PtTiNb2S8 (P3m1, #156), neutral S interstitial (S(i)), 36-atom cell | HSE06+D3(BJ) | density of states within about 0.4 eV of the Fermi level 0.269 states/eV per atom